r2SCAN+rVV10 predicts that HCl-adsorbed hydroxylated hexagonal La2O3(0001) (3.3 HCl nm⁻², rearranged OH termination) (1.20 nm² cell) (remark: a rebuilt layer, which a real surface needn't reach) has a mean Bader charge (added H bonded to 1 O) of 0.58 e and a mean H-O bond length (added H bonded to 1 O) of 0.992 Å.